Simulation summary

acetylacetone (enol) adsorbed on Pt(111), with a quarter layer of O in fcc hollows (2×2), coverage 0.94 per nm², intact / rev-vdW-DF2 (remark: not checked against measurements; a bond of the surface opens) / adsorption energy, defined as E(adsorbate/surface) − E(surface) − E(free adsorbate) -1.22 eV
HfCp(NMe2)3 adsorbed on a free monolayer of WS2, coverage 0.72 per nm², intact / HSE06-D3//r2SCAN+rVV10 (remark: not checked against measurements) / adsorption energy, defined as E(adsorbate/surface) − E(surface) − E(free adsorbate) -1.12 eV
Al(Me-amd)Cl2 adsorbed on Al/Ru-terminated RuAl(110), Me-amd: N,N'-dimethylacetamidinate / RPBE//rev-vdW-DF2 (remark: the same calculation in rev-vdW-DF2 missed its lab check) / energy of adsorption (negative = exothermic) -0.14 eV / formation energy referenced to solid Al and gas-phase CH4, NH3, HCl and H2 1.86 eV
atomic bromine adsorbed on the Al-terminated (110) surface of Al3Ta with 8.6 preadsorbed carbon atoms per nm², 1.4 nm² cell / rev-vdW-DF2 (remark: this method missed its lab check on clean surfaces; the surface itself rearranges; the layer rearranges into a lower form than its reference; the layer has a lower arrangement that the search missed; may include a further rebuilding of the surface) / energy of adsorption (negative = exothermic) -3.93 eV